| compound | space group | case | theory | remark | result |
|---|---|---|---|---|---|
| hexagonal Ti3Se4(10-10)/hexagonal AlN(11-20) | - | - | r2SCAN+rVV10 | - | shortest distance across 1.97 Å; interface dipole -0.0907 eV |
| cubic NbC(100)/hexagonal Ti2AlC(0001) | - | - | r2SCAN+rVV10 | - | work of separation 4.05 J/m²; shortest distance across 2.23 Å; contact potential -1.13 eV |
| antifluorite Na2Te(110)/eulytine-type Bi4Ge3O12(110) | - | - | r2SCAN+rVV10 | - | work of separation 0.997 J/m²; shortest distance across 2.20 Å; interface dipole -0.342 eV |
| NaCl-type LiH(100) covered by hexagonal PtSb(10-10) | - | - | r2SCAN+rVV10 with HSE06 band edges | this method failed a lab check: a barrier's change between two metals on one substrate | electron barrier 3.07 eV; hole barrier 0.896 eV |
| film of orthorhombic SrHfO3(001) on tetragonal CuInSe2(110) | - | - | r2SCAN+rVV10 with HSE06 band edges | - | valence offset (film less substrate) -2.68 eV; conduction offset (film less substrate) 2.32 eV |
| In0.75Ga0.25As0.4375P0.5625/In0.8125Al0.1875As0.9375P0.0625 heterojunction on InP(001) | - | - | HSE06 + SOC | - | electron barrier from the first layer into the second -0.0281 eV; hole barrier from the first layer into the second -0.170 eV; computed first layer's gap 0.999 eV; computed second layer's gap 0.801 eV |
| film of cubic NaBr(100) on cubic CaSe(100) | - | - | r2SCAN+rVV10 with HSE06 band edges | - | valence offset (film less substrate) -2.24 eV; conduction offset (film less substrate) 0.252 eV |
| cubic Li2Te(111) covered by face-centered cubic Pt(111) | - | - | r2SCAN+rVV10 with HSE06 band edges | this method failed a lab check: a barrier's change between two metals on one substrate | electron barrier 1.26 eV; hole barrier 1.66 eV |
| orthorhombic Ca3SiO(110)/rhombohedral KHoS2(0001) | - | - | r2SCAN+rVV10 | - | work of separation 0.769 J/m²; shortest distance across 2.44 Å; interface dipole 3.37 eV |
| film of C-type Lu2O3(100) on cubic BaS(100) | - | - | r2SCAN+rVV10 with HSE06 band edges | - | valence offset (film less substrate) -1.52 eV; conduction offset (film less substrate) 1.13 eV |
| monoclinic HfTe3(001)/trigonal BaMg2P2(0001) | - | - | r2SCAN+rVV10 | this method failed a lab check: work of separation | work of separation 0.525 J/m² |
| SiH/HfS2 bilayer | - | - | r2SCAN+rVV10 with HSE06 band edges | - | electron barrier from the lower sheet into the upper 2.25 eV |
| HfPt gate on amorphous HfSiO4 | - | - | r2SCAN with HSE06 band edges | a learned potential made the glass; doubtful | hole barrier 4.67 eV |
| Ca2Mg2Hf3ZrO12(110) surface | P4_1, tetragonal | - | r²SCAN | - | surface energy 1.5 J/m2 |
| NbV2W7(110) surface | P2/m, monoclinic | - | r²SCAN | - | surface energy 3.7 J/m2 |
| cubic AlSb(110)/monoclinic Zn3Mo2O9(001) | - | - | r2SCAN+rVV10 | - | work of separation 1.02 J/m²; shortest distance across 1.77 Å; interface dipole 0.557 eV |
| Im-3m Ta(110) on Pm-3m HoMg(110) | - | - | r2SCAN+rVV10 | - | work of separation 3.09 J/m²; shortest distance across 3.00 Å; contact potential 1.21 eV |
| NbW9(10-11) surface | R-3m, rhombohedral | - | r²SCAN | - | work function 4.0 eV |
| FeCoB | I4_1/amd, tetragonal | - | r²SCAN | - | largest atomic moment 2.18 μB; magnetisation 1.66 T; size of the spin polarisation at Fermi level 41 %; lead of parallel spins over the best other order 12 meV per magnetic atom |
| trigonal Mg3Sb2(0001)/cubic Ge(110), coincidence cell 2 | - | - | r2SCAN+rVV10 | - | work of separation 1.10 J/m²; shortest distance across 2.58 Å; interface dipole -1.23 eV |
| film of cubic BaF2(110) on tetragonal AgAlSe2(101) | - | - | r2SCAN+rVV10 with HSE06 band edges | - | valence offset (film less substrate) -3.73 eV; conduction offset (film less substrate) 2.80 eV |
| Zr3NbN | Pm-3m, cubic | partner: Mg(0001) | r²SCAN | - | work of adhesion to Mg(0001) by r2SCAN 2.09 J/m²; wetting ratio with Mg(0001) by r2SCAN 1.71 |
| trigonal La2O2Se(0001)/rhombohedral RbLaO2(10-11) | - | - | r2SCAN+rVV10 | - | work of separation 0.779 J/m²; shortest distance across 2.33 Å; interface dipole 2.07 eV |
| Ti9C4 | P31m, trigonal | compare: mixture | LDA | - | volume in LDA 12.81 Å³ per atom; formation energy in LDA -0.594 eV per atom; largest moment on an atom in LDA 0.00 μB |
| P63mc AlN(10-10) on R-3c TeO3(10-11) | - | - | r2SCAN+rVV10 | - | work of separation 3.45 J/m²; shortest distance across 1.52 Å; interface dipole -0.586 eV |
| Pnma PbCl2(101) on I-42d AgAlTe2(110) | - | - | r2SCAN+rVV10 with HSE06 band edges | - | valence offset (film less substrate) -3.13 eV; conduction offset (film less substrate) -0.833 eV |
| hexagonal WC(10-10)/cubic Ge(111), coincidence cell 2 | - | - | r2SCAN+rVV10 | this method failed a lab check: work of separation | work of separation 2.37 J/m² |
| interface between CoSi2 and BP(110) | - | - | r2SCAN with HSE06 band edges | this method failed a lab check: a barrier's change between two contacts on one III–V crystal; this method failed a lab check: a barrier's change between two nitrides or other such compounds on Si or Ge | electron barrier 1.20 eV; hole barrier 0.746 eV |
| cubic NaCl(100)/ilmenite-type CaSnO3(0001) | - | - | r2SCAN+rVV10 | - | work of separation 0.488 J/m²; shortest distance across 2.28 Å; interface dipole 1.79 eV |
| trigonal MgCl2(0001)/rhombohedral LiRhO2(0001) | - | - | r2SCAN+rVV10 | - | work of separation 0.274 J/m²; shortest distance across 2.49 Å; interface dipole 0.00222 eV |
| orthorhombic perovskite SrNbO3(010)/orthorhombic SrHfO3(010) | - | - | r2SCAN+rVV10 | this method failed a lab check: work of separation | work of separation 2.89 J/m² |
| film of trigonal GeO2(10-10) on cubic Si(110) | - | - | r2SCAN+rVV10 with HSE06 band edges | - | valence offset (film less substrate) -3.70 eV; conduction offset (film less substrate) 0.616 eV |